1. La2Pd2Pt4P (space group I4/mmm): r²SCAN plasma frequency 3.99 eV, rms Fermi velocity 5.37 ×10⁵ m/s, resistivity times mean free path 18.2 ×10⁻¹⁶ Ω m², lowest plasma frequency 2.52 eV, highest plasma frequency 4.55 eV, resistivity times mean free path along best axis 13.7 ×10⁻¹⁶ Ω m²
2. InPd4Nb (space group C2/m, #12): r²SCAN plasma frequency 4.38 eV, rms Fermi velocity 4.99 ×10⁵ m/s, resistivity times mean free path 13.8 ×10⁻¹⁶ Ω m², lowest plasma frequency 3.52 eV, highest plasma frequency 5.16 eV, resistivity times mean free path along best axis 9.96 ×10⁻¹⁶ Ω m²
3. IrSb2 (space group Pnnm): r²SCAN plasma frequency 3.62 eV, rms Fermi velocity 6.11 ×10⁵ m/s, resistivity times mean free path 23.6 ×10⁻¹⁶ Ω m², lowest plasma frequency 2.93 eV, highest plasma frequency 4.56 eV, resistivity times mean free path along best axis 15.7 ×10⁻¹⁶ Ω m²
4. SnGa2Rh5Ca2 (space group P4/mbm, #127): r²SCAN plasma frequency 2.70 eV, rms Fermi velocity 4.03 ×10⁵ m/s, resistivity times mean free path 30.5 ×10⁻¹⁶ Ω m², lowest plasma frequency 2.41 eV, highest plasma frequency 3.21 eV, resistivity times mean free path along best axis 21.6 ×10⁻¹⁶ Ω m²
5. MgRh5Zn4 (space group P4/mmm): r²SCAN plasma frequency 6.72 eV, rms Fermi velocity 7.14 ×10⁵ m/s, resistivity times mean free path 8.00 ×10⁻¹⁶ Ω m², lowest plasma frequency 5.81 eV, highest plasma frequency 7.13 eV, resistivity times mean free path along best axis 7.05 ×10⁻¹⁶ Ω m²
6. Pt2MgO6 (space group P-31m, #162): r²SCAN plasma frequency 1.44 eV, rms Fermi velocity 1.86 ×10⁵ m/s, resistivity times mean free path 45.6 ×10⁻¹⁶ Ω m², lowest plasma frequency 1.19 eV, highest plasma frequency 1.83 eV, resistivity times mean free path along best axis 28.4 ×10⁻¹⁶ Ω m²
7. antiperovskite SnLa3C: r²SCAN plasma frequency 2.97 eV, rms Fermi velocity 4.46 ×10⁵ m/s, resistivity times mean free path 24.8 ×10⁻¹⁶ Ω m²
8. ZrNbTe4 (space group C2/m): r2SCAN+rVV10 plasma frequency 3.36 eV, rms Fermi velocity 4.84 ×10⁵ m/s, resistivity times mean free path 22.1 ×10⁻¹⁶ Ω m², lowest plasma frequency 1.55 eV, highest plasma frequency 4.05 eV, resistivity times mean free path along best axis 15.7 ×10⁻¹⁶ Ω m²
9. Rh4NiCo3 (space group I4/mmm, #139): r²SCAN plasma frequency 6.65 eV, rms Fermi velocity 5.04 ×10⁵ m/s, resistivity times mean free path 6.69 ×10⁻¹⁶ Ω m², lowest plasma frequency 6.28 eV, highest plasma frequency 6.84 eV, resistivity times mean free path along best axis 6.12 ×10⁻¹⁶ Ω m²
10. Mg5Au4Ge (space group P4/mmm): r²SCAN plasma frequency 8.07 eV, rms Fermi velocity 12.8 ×10⁵ m/s, resistivity times mean free path 10.0 ×10⁻¹⁶ Ω m², lowest plasma frequency 7.08 eV, highest plasma frequency 8.53 eV, resistivity times mean free path along best axis 9.08 ×10⁻¹⁶ Ω m²
11. MnBeTlTe3 (space group Cmcm, #63): r2SCAN+rVV10 plasma frequency 2.14 eV, rms Fermi velocity 3.60 ×10⁵ m/s, resistivity times mean free path 43.3 ×10⁻¹⁶ Ω m², lowest plasma frequency 1.73 eV, highest plasma frequency 2.38 eV, resistivity times mean free path along best axis 33.5 ×10⁻¹⁶ Ω m²
12. Pd4Cu3Al2 (space group P-3m1): r²SCAN plasma frequency 5.98 eV, rms Fermi velocity 9.92 ×10⁵ m/s, resistivity times mean free path 13.9 ×10⁻¹⁶ Ω m², lowest plasma frequency 3.94 eV, highest plasma frequency 6.77 eV, resistivity times mean free path along best axis 10.9 ×10⁻¹⁶ Ω m²
13. L21 GaHfNi2: r²SCAN plasma frequency 4.44 eV, rms Fermi velocity 3.87 ×10⁵ m/s, resistivity times mean free path 10.1 ×10⁻¹⁶ Ω m²
14. BaInSn2 (space group Pnma): r²SCAN plasma frequency 3.36 eV, rms Fermi velocity 6.45 ×10⁵ m/s, resistivity times mean free path 29.5 ×10⁻¹⁶ Ω m², lowest plasma frequency 1.91 eV, highest plasma frequency 5.11 eV, resistivity times mean free path along best axis 13.3 ×10⁻¹⁶ Ω m²
15. Ir7Zr3Si4 (space group C2/m, #12): r²SCAN plasma frequency 2.87 eV, rms Fermi velocity 3.61 ×10⁵ m/s, resistivity times mean free path 23.4 ×10⁻¹⁶ Ω m², lowest plasma frequency 2.52 eV, highest plasma frequency 3.29 eV, resistivity times mean free path along best axis 18.3 ×10⁻¹⁶ Ω m²
16. In5CoEr (space group P4/mmm, #123): r²SCAN plasma frequency 4.42 eV, rms Fermi velocity 7.23 ×10⁵ m/s, resistivity times mean free path 18.9 ×10⁻¹⁶ Ω m², lowest plasma frequency 3.55 eV, highest plasma frequency 4.80 eV, resistivity times mean free path along best axis 16.3 ×10⁻¹⁶ Ω m²
17. In3PtY3Ge2 (space group P-62m, #189): r²SCAN plasma frequency 3.32 eV, rms Fermi velocity 4.65 ×10⁵ m/s, resistivity times mean free path 22.0 ×10⁻¹⁶ Ω m², lowest plasma frequency 3.00 eV, highest plasma frequency 3.47 eV, resistivity times mean free path along best axis 20.7 ×10⁻¹⁶ Ω m²
18. Co2Zr8Hf (space group P-1, #2): r²SCAN plasma frequency 1.98 eV, rms Fermi velocity 1.85 ×10⁵ m/s, resistivity times mean free path 25.1 ×10⁻¹⁶ Ω m², lowest plasma frequency 1.80 eV, highest plasma frequency 2.20 eV, resistivity times mean free path along best axis 21.0 ×10⁻¹⁶ Ω m²
19. Zr4InN3 (space group P6_3/mmc, #194): r²SCAN plasma frequency 2.46 eV, rms Fermi velocity 3.64 ×10⁵ m/s, resistivity times mean free path 31.9 ×10⁻¹⁶ Ω m², lowest plasma frequency 2.42 eV, highest plasma frequency 2.55 eV, resistivity times mean free path along best axis 30.4 ×10⁻¹⁶ Ω m²
20. Rh2LaAs2 (space group I4/mmm, #139): r²SCAN plasma frequency 4.37 eV, rms Fermi velocity 4.00 ×10⁵ m/s, resistivity times mean free path 12.1 ×10⁻¹⁶ Ω m², lowest plasma frequency 4.06 eV, highest plasma frequency 4.92 eV, resistivity times mean free path along best axis 10.8 ×10⁻¹⁶ Ω m²
21. MgZn4Sn (space group F-43m): r²SCAN plasma frequency 8.54 eV, rms Fermi velocity 12.0 ×10⁵ m/s, resistivity times mean free path 8.46 ×10⁻¹⁶ Ω m²
22. Ta4MoS8 (space group P-3m1): r2SCAN+rVV10 plasma frequency 2.76 eV, rms Fermi velocity 3.34 ×10⁵ m/s, resistivity times mean free path 24.9 ×10⁻¹⁶ Ω m², lowest plasma frequency 0.36 eV, highest plasma frequency 3.36 eV, resistivity times mean free path along best axis 16.7 ×10⁻¹⁶ Ω m²
23. Mn2Pd9Zn (space group P4/mmm): r²SCAN plasma frequency 3.97 eV, rms Fermi velocity 3.05 ×10⁵ m/s, resistivity times mean free path 11.6 ×10⁻¹⁶ Ω m², lowest plasma frequency 3.15 eV, highest plasma frequency 4.32 eV, resistivity times mean free path along best axis 9.87 ×10⁻¹⁶ Ω m²
24. ordered ZrGe0.75Si0.25 (space group Pm, #6): r²SCAN plasma frequency 2.38 eV, rms Fermi velocity 4.78 ×10⁵ m/s, resistivity times mean free path 43.3 ×10⁻¹⁶ Ω m², lowest plasma frequency 2.37 eV, highest plasma frequency 2.39 eV, resistivity times mean free path along best axis 41.8 ×10⁻¹⁶ Ω m²